Computed values

Ru₃Co₄ (C2/m) by PET-OMat-S (machine-learned potential) (remark: without LO-TO splitting) => ω_max(Γ) 239 cm^-1
Ga₃PAsSb (P3m1) by DFT (PBEsol) (remark: without LO-TO splitting) => ω_max(Γ) 342 cm^-1